{"formula": "Sc2In2YN5", "sg": "R3m", "xc": "GGA-PBE", "calculated band gap [eV]": 0.74}
{"formula": "YGaAl2N4", "sg": "#12", "xc": "WC", "remark": "doubtful: it includes the strain energy of another functional's geometry", "formation energy [eV per atom]": -1.04}
{"formula": "wurtzite InP", "sg": "P63mc", "xc": "PBE+D3(BJ)", "elastic constant C33 [GPa]": 127.6, "elastic constant C44 [GPa]": 25.50, "Poisson's ratio (Hill average)": 0.293, "Vickers hardness (empirical estimate) [GPa]": 4.668, "longitudinal speed of sound in a polycrystal [km/s]": 4.748, "transverse speed of sound in a polycrystal [km/s]": 2.569, "experiment": "InP (F-43m): Poisson's ratio 0.36, longitudinal speed of sound 5.16 km/s; InP (sphalerite, F-43m): Knoop hardness 535 kgf/mm² (H15 load); InP (zincblende, F-43m): transverse speed of sound 3.103 km/s (300 K, one of two shear modes)"}
{"formula": "Mn3Ge", "sg": "#221", "xc": "MS2", "calculated band gap [eV]": 0.00, "experiment": "Mn3Ge (phase not stated): band gap 0 eV (a metal, no gap)"}